DFT results

* Bi₂TeS₂ (space group R3m), Te-on-Bi antisite (Te_Bi), site 3a at 0 0 0, in the growth that favours it most: r2SCAN+rVV10 with HSE06 band edges ΔE_f(q = +1) with the Fermi energy at the VBM -0.30 eV, ΔE_f(q = 0) with the Fermi energy at the VBM 0.86 eV, ΔE_f(q = -1) with the Fermi energy at the VBM 2.16 eV
* NaRhZrO₄ (space group Imma), Zr vacancy (V_Zr), in the growth that favours it most: r2SCAN with HSE06 band edges ΔE_f(q = -2) with the Fermi energy at the VBM 4.22 eV, ΔE_f(q = -3) with the Fermi energy at the VBM 6.16 eV, ΔE_f(q = -4) with the Fermi energy at the VBM 8.32 eV
* half-Heusler TaCoSn, N atom occupying a Sn lattice site (N_Sn), in the growth that favours it most: r2SCAN with HSE06 band edges ΔE_f(q = +1) with the Fermi energy at the VBM 5.38 eV
* 4H-silicon carbide, O in an interstitial position (Oᵢ), in the growth that favours it most: r2SCAN with HSE06 band edges (remark: further charges may be stable) ΔE_f(q = 0) with the Fermi energy at the VBM 5.38 eV, ΔE_f(q = -1) with the Fermi energy at the VBM 8.83 eV, ΔE_f(q = -2) with the Fermi energy at the VBM 10.35 eV
* AgAuO2 (space group P21/c), S on O's site, in equilibrium with the phases into which the crystal would decompose: r2SCAN with HSE06 band edges ΔE_f(q = 0) with the Fermi energy at the VBM 5.55 eV
* diamond cubic silicon, Co in an interstitial position (Coᵢ), in the growth that favours it most: r2SCAN with HSE06 band edges ΔE_f(q = +1) with the Fermi energy at the VBM 1.91 eV, ΔE_f(q = 0) with the Fermi energy at the VBM 2.70 eV, ΔE_f(q = -1) with the Fermi energy at the VBM 3.87 eV
* LaAs2 (space group Cc), Te on As's site, site 4a at 0.2 0.38 0.1, in the growth that favours it most: r2SCAN with HSE06 band edges (remark: further charges may be stable) ΔE_f(q = +1) with the Fermi energy at the VBM -0.33 eV, ΔE_f(q = 0) with the Fermi energy at the VBM 0.71 eV
* Ag2CdGeS4 (space group Pmn21), Cr on Ge's site, in the growth that favours it most: r2SCAN with HSE06 band edges ΔE_f(q = +2) with the Fermi energy at the VBM 0.98 eV, ΔE_f(q = +1) with the Fermi energy at the VBM 0.66 eV, ΔE_f(q = 0) with the Fermi energy at the VBM 1.03 eV, ΔE_f(q = -1) with the Fermi energy at the VBM 2.51 eV, ΔE_f(q = -2) with the Fermi energy at the VBM 4.87 eV
* CaTiTeO6 (space group P312), N on O's site, in the growth that favours it most: r2SCAN with HSE06 band edges ΔE_f(q = +1) with the Fermi energy at the VBM 3.20 eV, ΔE_f(q = 0) with the Fermi energy at the VBM 4.56 eV, ΔE_f(q = -1) with the Fermi energy at the VBM 7.11 eV
* Pb₃GeO₅ (space group P2₁), Ge self-interstitial (Geᵢ), in the growth that favours it most: r2SCAN with HSE06 band edges (remark: further charges may be stable) ΔE_f(q = +4) with the Fermi energy at the VBM -4.36 eV, ΔE_f(q = +3) with the Fermi energy at the VBM -2.43 eV, ΔE_f(q = +2) with the Fermi energy at the VBM -1.38 eV, ΔE_f(q = +1) with the Fermi energy at the VBM 1.28 eV, ΔE_f(q = 0) with the Fermi energy at the VBM 3.38 eV
* BaGeSi₃O₉ (space group P6̄c2), Ba vacancy (V_Ba), in the growth that favours it most: r2SCAN with HSE06 band edges (remark: further charges may be stable) ΔE_f(q = -1) with the Fermi energy at the VBM 5.79 eV, ΔE_f(q = -2) with the Fermi energy at the VBM 7.69 eV
* Ca₃In₂Si₃O₁₂ (space group Ia3̄d), Co atom occupying an In lattice site (Co_In), in the growth that favours it most: r2SCAN with HSE06 band edges (remark: further charges may be stable) ΔE_f(q = +1) with the Fermi energy at the VBM -0.63 eV, ΔE_f(q = 0) with the Fermi energy at the VBM 0.71 eV, ΔE_f(q = -1) with the Fermi energy at the VBM 3.58 eV, ΔE_f(q = -2) with the Fermi energy at the VBM 9.39 eV